Calculated properties

Task: estimate the MACE-MPA-0 (machine-learned potential) result for CdMg2O3 in Cmc21, No. 36.
Answer: formation energy per atom -2.21 eV per atom

Task: estimate the DFT (PBEsol) result for a neutral Ni vacancy (next to 8 Ni and 4 Pd) in Pd4Ni5 in I4/mmm (27-atom cell).
Answer: average outward displacement of the defect's nearest neighbors -0.042 Å and largest displacement of a host atom 0.289 Å

Q: What does DFT (r2SCAN) give for substitutional niobium on the antimony site in Pd2SbTe3 in P-3, No. 147 (1 in 6)?
A: The substitutional energy is 1.59 eV.

Q: What does hybrid DFT (HSE06) give for a neutral niobium vacancy in Ti3Ta4NbC4 in P3m1, No. 156 (48-atom cell)?
A: The N(E) within ~0.4 eV of EF is 0.484 states/eV per atom.

Task: estimate the PBEsol+SOC result for a neutral boron antisite on the aluminum site in huntite-type NdAl3B4O12 (40-atom cell).
Answer: net spin magnetic moment per cell 5.904 μ_B, largest atomic spin magnetic moment 2.788 μ_B and magnitude of the largest atomic orbital magnetic moment 1.872 μ_B

Q: What does HSE12s give for PdNi2B in Cmcm, No. 63 (remark: doubtful: it relaxed to a cell whose proportions differ from the given one's by over 8%)?
A: The N(E) within ~0.4 eV of EF is 0.326 states/eV per atom.

Task: estimate the hybrid DFT (HSE06) result for a (110)-oriented YMoN3 surface in P21/m, No. 11 (11.9 Å film).
Answer: electron affinity (EA) 3.67 eV

Task: estimate the vdW-DF result for Mn3Al8CdSi in Cm, No. 8 (far pair) (remark: doubtful: the moment doesn't fit the electron count, so bands are partly filled on this k-mesh).
Answer: calculated E_gap (HOMO-LUMO) 0.000 eV

Task: estimate the BLYP+D3(BJ) result for S substituting for Se (site 1 of 3) in a sheet of GaSe (1 in 18).
Answer: electron affinity (EA) 3.32 eV

Task: estimate the DFT (r2SCAN) result for TiIn7As5Sb3 in Cm, No. 8 (middle pair) (remark: doubtful: the cells may differ in a second way, such as a distortion that only some of them made, so their differences needn't come from the stated change).
Answer: pairwise interaction energy ΔE_int (positive = repulsive) 0.235 eV

Task: estimate the r²SCAN+rVV10 result for a (10-11)-oriented FeNi6 surface in R-3, No. 148 (12.3 Å film).
Answer: work function 4.45 eV

Task: estimate the DFT (PBEsol) result for a (010)-oriented monoclinic Ba2BiSbO6 surface (6.0 Å film).
Answer: surface energy σ 0.73 J/m2

Task: estimate the hybrid DFT (HSE06) result for Al7GeC4O4 in C2/m, No. 12 (far pair) (remark: doubtful: it includes the strain energy of another functional's geometry).
Answer: pairwise interaction energy ΔE_int (positive = repulsive) -1.329 eV

Task: estimate the BEEF-vdW result for Y3CuO in Cmcm, No. 63.
Answer: N(E) within ~0.4 eV of EF 0.799 states/eV per atom

Task: estimate the DFT (r2SCAN) result for a (110)-oriented Ti2CoIn surface in C2/m, No. 12 (9.0 Å film).
Answer: work function 3.21 eV

Task: estimate the HISS+SOC result for a (100)-oriented Sc3Pt2Al surface in Immm, No. 71 (3.5 Å film).
Answer: N(E) within ~0.2 eV of EF 0.456 states/eV per atom